- CHCHCCHO(a) → CHCHCCO(a) + H(a) on the Ru(10-15) facet: harmonic transition-state theory on r²SCAN+rVV10//rev-vdW-DF2 (remark: the same calculation in rev-vdW-DF2 missed its lab check on barriers) log10 k_fwd (s⁻¹) at 200 °C 7.2, log10 k_fwd (s⁻¹) at 300 °C 8.3, log10 k_fwd (s⁻¹) at 400 °C 9.1, log₁₀(k_−1/s⁻¹), reverse step, per site with θ = 1 for each reacting adsorbate, T = 300 °C 5.8
- AlHF2(a) → AlF2(a) + H(a) on the Mo(110) facet: harmonic transition-state theory on rev-vdW-DF2 (remark: this method missed its lab check on barriers; a bond is so stretched that an adsorbate may be little more than its pieces) log10 k_fwd (s⁻¹) at 200 °C 13.0, log10 k_fwd (s⁻¹) at 300 °C 13.1, log10 k_fwd (s⁻¹) at 400 °C 13.1